Computed values

Within DFT-r2SCAN, Ag$_5$SbS$_4$ (Immm) is found to have a mean Bader charge (Ag) of 0.40 e, a mean Bader charge (Sb) of 1.30 e and a mean Bader charge (S) of -0.83 e.
Ca$_4$Au$_5$Zn$_2$ (P2/m) was studied in DFT-r2SCAN, where its mean Bader charge (Ca) equals 1.43 e, its mean Bader charge (Au) equals -1.04 e and its mean Bader charge (Zn) equals -0.27 e.
Within r2SCAN+U, Fe$_3$O$_2$F$_4$ (C2) is found to have a mean Bader charge (Fe) of 1.87 e, a mean Bader charge (O) of -1.22 e and a mean Bader charge (F) of -0.79 e.
ScMgNi$_2$ (Fm-3m) was studied in DFT-r2SCAN, where its mean Bader charge (Sc) equals 1.49 e, its mean Bader charge (Mg) equals 1.55 e and its mean Bader charge (Ni) equals -1.52 e.
Au$_4$In$_3$Sn$_3$ (Cm) was studied in DFT-r2SCAN, where its mean Bader charge (Au) equals -0.90 e, its mean Bader charge (In) equals 0.63 e and its mean Bader charge (Sn) equals 0.57 e.
TiNb6V (Cmmm) was studied in DFT-r2SCAN, where its mean Bader charge (Ti) equals 0.88 e, its mean Bader charge (Nb) equals -0.17 e and its mean Bader charge (V) equals 0.13 e.
Within DFT-r2SCAN, Ca3Ge(SO4)2(OH)6·3H2O (P63/mmc) is found to have a mean Bader charge (Ca) of 1.68 e, a mean Bader charge (Ge) of 2.54 e, a mean Bader charge (H) of 0.62 e, a mean Bader charge (S) of 4.11 e and a mean Bader charge (O) of -1.37 e.
Within r2SCAN+U, Mg$_2$ScMoO$_6$ (P1) is found to have a mean Bader charge (Mg) of 1.76 e, a mean Bader charge (Sc) of 2.10 e, a mean Bader charge (Mo) of 2.67 e and a mean Bader charge (O) of -1.38 e.
Zr12In3Ga (P4/mmm) was studied in DFT-r2SCAN, where its mean Bader charge (Zr) equals 0.50 e, its mean Bader charge (In) equals -1.49 e and its mean Bader charge (Ga) equals -1.55 e.
BaAg$_2$Hg$_2$O$_4$ (P4/nbm) was studied in DFT-r2SCAN, where its mean Bader charge (Ag) equals 0.48 e, its mean Bader charge (Ba) equals 1.64 e, its mean Bader charge (Hg) equals 0.81 e and its mean Bader charge (O) equals -1.06 e.
Within DFT-r2SCAN, Ti$_2$Ni$_2$Ir$_2$GaAl (P-4m2) is found to have a mean Bader charge (Ti) of 1.48 e, a mean Bader charge (Ni) of -0.46 e, a mean Bader charge (Ir) of -2.10 e, a mean Bader charge (Ga) of 0.28 e and a mean Bader charge (Al) of 1.88 e.
Within r2SCAN+rVV10, Y$_2$RhBi (P2$_1$/m) is found to have a mean Bader charge (Y) of 1.62 e, a mean Bader charge (Rh) of -1.87 e and a mean Bader charge (Bi) of -1.38 e.